DFT results

rhombohedral Sc2CI2 (space group R-3m), carriers: electrons, level: amset-hse06, length: 12, thickness: 3, oxide: 0.7, gates: 2, supply: 0.6, off: -8, mobility: 40 / HSE06 / rate at which polar phonons scatter the channel's electrons: 44.5 per ps
orthorhombic Ca3Ga4O9 (calcium gallium oxide) (space group Cmm2) / DD-RSH-CAM with spin-orbit coupling / computed excess of the least direct gap over the band gap by DD-RSH-CAM: 0.00 eV
tetragonal K2MnV2O7 (potassium manganese vanadium oxide) (space group P-421m) / derived from Berry phases for the Born charges (r²SCAN+U) / largest principal Born charge of V: 3.97 e
hexagonal Pm-Er compound Pm3Er (space group P63/mmc), (10-10) surface / r2SCAN / surface energy: 1.00 J/m²
Tb2Cr2C3 (space group C2/m) / r²SCAN, for the best-conducting or the mean polarisation (remark: above a zero of ε1 at 0.84 eV that is too damped to count) / energy of the lowest plasmon for the best-conducting or the mean polarisation: 13.02 eV
WCoB (space group Pnma) / isotropic Eliashberg theory in r²SCAN / superconducting temperature by isotropic Eliashberg theory in r2SCAN: 0.0 K
orthorhombic Ag3SbO4 (space group C2221) / r2SCAN / volume: 13.9 Å³ per atom
orthorhombic HfTa3Si2 (hafnium tantalum silicide) (space group Fmm2), (101) surface / r2SCAN / surface energy: 2.61 J/m²
monoclinic BaAuO2 (barium gold oxide) (space group C2/m) / r2SCAN / shear modulus: 26 GPa / Young's modulus: 71 GPa
tetragonal Ba-Sn-Bi compound Ba4Sn2Bi5 (space group I4/mmm) / r2SCAN / energy of formation: -0.65 eV per atom
tetragonal Ca2ZnAsN (space group P4/mmm) / HSE06 / volume: 18.6 Å³ per atom
hexagonal GaTi4N3 (gallium titanium nitride) (space group P63/mmc) / r2SCAN / resistivity at 300 K: 49.3 μΩ cm
Y2ZrO5 (space group Pnma) / an optimally tuned hybrid (PBE-based) / tuned share of exact exchange at short range: 25.5 % / spread of the Wannier function that it's tuned on: 1.20 Å²
TiPtGa (space group P63/mmc) / r2SCAN / largest atomic moment: 0.42 μB / magnetisation: 0.00 T / size of the spin polarisation at Fermi level: 0.00 % / lead of parallel spins over the best other order: -11 meV per magnetic atom
triclinic Bi2Sc4O9 (bismuth scandium oxide) (space group P1) / r²SCANh / static permittivity: 15.8
monoclinic GeSe2 (space group C2/c) / r²SCAN+rVV10 / density: 4.40 g/cm³ / energy above competing phases: 40 meV/atom / cohesive energy: 3.42 eV/atom [lab value: GeSe2 (amorphous): density = 4.16 g/cm³ (293 K); GeSe2 (phase not stated): cohesive energy = 3.14 eV per atom (heats of formation)]